{"compound": "Ba2Ir3PtSb4", "space_group": "P-4m2", "method": "r2SCAN", "ρ × λ (worst axis) [×10⁻¹⁶ Ω m²]": 69.1}
{"compound": "La2InAl5", "space_group": "Amm2", "method": "r2SCAN", "ρ × λ (worst axis) [×10⁻¹⁶ Ω m²]": 41.2}
{"compound": "Pd4AgSe", "space_group": "P2_1/m", "method": "r2SCAN", "ρ × λ (worst axis) [×10⁻¹⁶ Ω m²]": 26.3}
{"compound": "IrZn", "space_group": "P-6m2", "method": "r2SCAN", "ρ × λ (worst axis) [×10⁻¹⁶ Ω m²]": 10.2}
{"compound": "V5Mn6Ge", "space_group": "Cmmm", "method": "r2SCAN", "ρ × λ (worst axis) [×10⁻¹⁶ Ω m²]": 21.9, "transport spin polarization [%]": 94}
{"compound": "Sc3Pt7Si4", "space_group": "C2/m", "method": "r2SCAN", "ρ × λ (worst axis) [×10⁻¹⁶ Ω m²]": 35.5}
{"compound": "HfTiMn2", "space_group": "P4/mmm", "method": "r2SCAN", "ρ × λ (worst axis) [×10⁻¹⁶ Ω m²]": 6.92, "transport spin polarization [%]": 19}
{"compound": "La4Ag3Sb8", "space_group": "I-42m", "method": "r²SCAN+rVV10", "ρ × λ (worst axis) [×10⁻¹⁶ Ω m²]": 49.4}
{"compound": "MnPt2Al8", "space_group": "Immm", "method": "r2SCAN", "ρ × λ (worst axis) [×10⁻¹⁶ Ω m²]": 29.0}
{"compound": "Ca2AuSn", "space_group": "P4/mmm", "method": "r2SCAN", "ρ × λ (worst axis) [×10⁻¹⁶ Ω m²]": 40.5}
{"compound": "La3Co4Al2", "space_group": "C2/m", "method": "r2SCAN", "ρ × λ (worst axis) [×10⁻¹⁶ Ω m²]": 37.6, "transport spin polarization [%]": 47}
{"compound": "CaAu4Ge", "space_group": "Pmma", "method": "r2SCAN", "ρ × λ (worst axis) [×10⁻¹⁶ Ω m²]": 32.9}